Simulation summary

1. Cr8Ru [I4/mmm, tetragonal]: MACE-MPA-0 (machine-learned potential) (remark: without LO-TO splitting) highest-frequency Γ mode without LO–TO splitting 293 cm-1